Calculated properties

Q: What does PBE+D3 give for Cs4SnPI3 in P-6m2 (+0.5% uniaxial strain along [0001]) (remark: doubtful)?
A: The strain-induced change in total energy is 0.194 meV atom⁻¹.

Task: estimate the PET-MAD-S 1.6 (machine-learned potential) result for Zr2N2S in P63/mmc (+0.75% shear strain between [1-100] and [11-20]).
Answer: strain-induced change in total energy 0.096 meV atom⁻¹ and τ 0.320 GPa

Q: What does DFT-PBE give for TiHfSr2O6 in Fm-3m (+0.8% isotropic strain within the (001) plane)?
A: The strain-induced change in total energy is 1.685 meV atom⁻¹ and the average in-plane stress (tensile positive) is 2.763 GPa.

Q: What does DFT-PBE give for ordered Mg0.375Zn0.625O in Pm (under biaxial strain of +2% in the (001) plane, other dimensions fixed)?
A: The strain-induced change in total energy is 7.954 meV atom⁻¹ and the average in-plane stress (tensile positive) is 5.045 GPa.

Task: estimate the PET-MAD-S 1.6 (machine-learned potential) result for Sc2GaN3 in C2/m (-1% uniaxial strain along [100]).
Answer: strain-induced change in total energy 1.298 meV atom⁻¹ and uniaxial stress (tension positive) -3.886 GPa

Q: What does MACE-MPA-0 (machine-learned potential) give for MoGeSi in I4mm (+1.2% isotropic strain within the (110) plane)?
A: The strain-induced change in total energy is 5.750 meV atom⁻¹ and the average in-plane stress (tensile positive) is 5.129 GPa.

Q: What does DFT (LDA) give for ordered Mg0.25Zn0.75Se in P3m1 (+3% isotropic strain within the (0001) plane)?
A: The strain-induced change in total energy is 14.59 meV atom⁻¹ and the average in-plane stress (tensile positive) is 3.413 GPa.

Task: estimate the rigid-ion Morse (force field) result for alpha-LiAlO2 in R-3m (-1.5% uniaxial strain along [0001], other dimensions held).
Answer: strain-induced change in total energy 1.578 meV atom⁻¹ and uniaxial stress (tension positive) -4.309 GPa

Q: What does PET-OMat-S (machine-learned potential) give for Si7Ge4Sn3 in Cm (under biaxial strain of +3.6% in the (010) plane, other dimensions fixed)?
A: The strain-induced change in total energy is 27.60 meV atom⁻¹ and the average in-plane stress (tensile positive) is 4.678 GPa.

Task: estimate the PBE+D3(BJ) result for GaIn3Te2Se2 in P3m1 (+0.5% isotropic strain within the (0001) plane).
Answer: strain-induced change in total energy 0.300 meV atom⁻¹ and average in-plane stress (tensile positive) 0.339 GPa

Task: estimate the PET-MAD-S 1.6 (machine-learned potential) result for Sr3Ge2As4 in P21/c (-1% biaxial strain in the (001) plane).
Answer: strain-induced change in total energy 1.408 meV atom⁻¹ and average in-plane stress (tensile positive) -0.813 GPa

Q: What does rigid-ion Morse (force field) give for ordered Sn0.5Si0.5O2 in Pmn21 (+1.5% isotropic strain within the (100) plane)?
A: The strain-induced change in total energy is 6.369 meV atom⁻¹ and the average in-plane stress (tensile positive) is 6.579 GPa.

Task: estimate the DFT-PBEsol result for In2Ni3Cu3Sb2 in Pmm2 (-3.6% isotropic strain within the (001) plane).
Answer: strain-induced change in total energy 22.19 meV atom⁻¹ and average in-plane stress (tensile positive) -6.221 GPa

Q: What does PET-MAD-S 1.6 (machine-learned potential) give for Ru6MoTi in P-6m2 (+0.8% isotropic strain within the (11-20) plane)?
A: The strain-induced change in total energy is 1.869 meV atom⁻¹ and the average in-plane stress (tensile positive) is 2.592 GPa.

Q: What does PET-MAD-S 1.6 (machine-learned potential) give for Mo4IrPt3 in Pmm2 (-2.25% biaxial strain in the (001) plane, other dimensions held)?
A: The strain-induced change in total energy is 31.07 meV atom⁻¹ and the average in-plane stress (tensile positive) is -15.61 GPa.

Task: estimate the MACE-MPA-0 (machine-learned potential) result for NaLiTa2O6 in R3 (+1.5% uniaxial strain along [1-100]).
Answer: strain-induced change in total energy 1.394 meV atom⁻¹ and uniaxial stress (tension positive) 2.492 GPa

Q: What does PET-OMAD-S (machine-learned potential) give for Pt8GeSi7 in Cm (+1% biaxial strain in the (010) plane, other dimensions held)?
A: The strain-induced change in total energy is 3.596 meV atom⁻¹ and the average in-plane stress (tensile positive) is 3.747 GPa.

Task: estimate the PET-OMat-S (machine-learned potential) result for a sheet of CrPSe4 (-2.4% biaxial strain in its plane).
Answer: strain-induced change in total energy 8.022 meV atom⁻¹ and mean in-plane stress (σ_xx + σ_yy)/2 (negative in compression) -1.521 N/m

Q: What does DFT-PBE give for In5Ga2P4As3 in R3m (+2% biaxial strain in the (11-20) plane)?
A: The strain-induced change in total energy is 7.129 meV atom⁻¹ and the average in-plane stress (tensile positive) is 2.196 GPa.

Task: estimate the DFT-PBE result for B20 MnSi in P213 (-1.5% isotropic strain within the (001) plane) (remark: doubtful).
Answer: strain-induced change in total energy 7.830 meV atom⁻¹

Q: What does EAM (force field) give for AgNi2Pt6Fe3 in C2/m (+2.4% isotropic strain within the (010) plane)?
A: The strain-induced change in total energy is 14.11 meV atom⁻¹ and the average in-plane stress (tensile positive) is 7.104 GPa.

Task: estimate the vdW-DF-cx result for K2NiF4-type Ca2SiO4 in I4/mmm (+2% biaxial strain in the (110) plane).
Answer: strain-induced change in total energy 10.05 meV atom⁻¹ and average in-plane stress (tensile positive) 7.164 GPa

Task: estimate the DFT (LDA) result for ZrBa2S4 in I4/mmm (+1% isotropic strain within the (001) plane).
Answer: strain-induced change in total energy 2.487 meV atom⁻¹ and average in-plane stress (tensile positive) 1.460 GPa

Q: What does CHGNet 0.3.0 (machine-learned potential) give for C11b AlCr2 in I4/mmm (+2% [110] uniaxial strain, lateral dimensions fixed)?
A: The strain-induced change in total energy is 3.428 meV atom⁻¹ and the uniaxial stress (tension positive) is 4.529 GPa.

Q: What does LAK give for WNb6C2N5 in P3m1 (under biaxial strain of +1.5% in the (0001) plane, other dimensions fixed) (remark: doubtful: it includes the strain energy of another functional's geometry)?
A: The strain-induced change in total energy is -28.73 meV atom⁻¹.

Q: What does DFT (LDA) give for Zn5S3SeTe in R3m (-3.6% biaxial strain in the (0001) plane)?
A: The strain-induced change in total energy is 26.64 meV atom⁻¹ and the average in-plane stress (tensile positive) is -5.886 GPa.

Q: What does MACE-MPA-0+D3(BJ) (machine-learned potential) give for Ga3InSe2S2 in P3m1 (-0.75% isotropic strain within the (0001) plane)?
A: The strain-induced change in total energy is 0.968 meV atom⁻¹ and the average in-plane stress (tensile positive) is -0.859 GPa.

Task: estimate the PET-OMAD-S (machine-learned potential) result for In7Au4Sb in Amm2 (uniaxially strained by -3% along [010]).
Answer: strain-induced change in total energy 2.516 meV atom⁻¹ and uniaxial stress (tension positive) -1.149 GPa

Task: estimate the PET-OMAD-S (machine-learned potential) result for Mo4VSi10 in I4/mmm (uniaxially strained by +0.8% along [001]).
Answer: strain-induced change in total energy 1.112 meV atom⁻¹ and uniaxial stress (tension positive) 3.323 GPa

Task: estimate the DFT-r2SCAN result for B3 AlP (+1.6% [110] uniaxial strain, lateral dimensions fixed).
Answer: strain-induced change in total energy 2.713 meV atom⁻¹ and uniaxial stress (tension positive) 2.614 GPa

Q: What does GFN1-xTB (tight binding) give for wurtzite SiGe in P63mc (-2.4% biaxial strain in the (0001) plane)?
A: The strain-induced change in total energy is 14.59 meV atom⁻¹ and the average in-plane stress (tensile positive) is -4.369 GPa.

Task: estimate the PET-OMAD-S (machine-learned potential) result for ordered Sn0.5Ge0.5 in Imm2 (+1% isotropic strain within the (010) plane).
Answer: strain-induced change in total energy 1.517 meV atom⁻¹ and average in-plane stress (tensile positive) 0.856 GPa